r2SCAN+rVV10 shifted to the HSE06 gap predicts that SmTe2Tl [R-3m, no. 166] has a refractive index in the long-wavelength limit of 2.99, an electronic dielectric constant of 8.96, a real refractive index (589 nm) of 3.50, a long-wavelength refractive-index anisotropy of 0.038, a birefringence at 589 nm of 0.033 and a photon energy at which the direct absorption coefficient reaches 1 μm⁻¹ of 2.28 eV.
r2SCAN+U shifted to the HSE06 gap predicts that Cs2CoO3 [Cmce] has a refractive index in the long-wavelength limit of 1.93, an electronic dielectric constant of 3.72, a real refractive index (589 nm) of 2.04, a long-wavelength refractive-index anisotropy of 0.021, a birefringence at 589 nm of 0.022 and a V-number of 9.2.
r2SCAN shifted to the HSE06 gap predicts that La2SiO4Se [Pbcm] has a refractive index in the long-wavelength limit of 2.14, an electronic dielectric constant of 4.59, a real refractive index (589 nm) of 2.21, a long-wavelength refractive-index anisotropy of 0.053, a birefringence at 589 nm of 0.048 and a V-number of 21.
r2SCAN shifted to the HSE06 gap gives KCaZnF6 [Imma] a refractive index in the long-wavelength limit of 1.80, an electronic dielectric constant of 3.25, a real refractive index (589 nm) of 2.63, a long-wavelength refractive-index anisotropy of 0.610, a birefringence at 589 nm of 1.679 and a photon energy at which the direct absorption coefficient reaches 1 μm⁻¹ of 2.03 eV.